Computed values

Sr3CaIr2Au2In8 (Cm)
functional: r²SCAN+SOC
mean density of states in a window of roughly ±0.4 eV centred on E<sub>F</sub>: 0.442 states/eV per atom

tetragonal Pt<sub>8</sub>Sn (I4/mmm), (1 0 0) surface plane, film thickness 8.4 Å
functional: r²SCAN+D3(BJ)+SOC
remark: doubtful
mean density of states in a window of roughly ±0.2 eV centred on E<sub>F</sub>: 1.134 states/eV per atom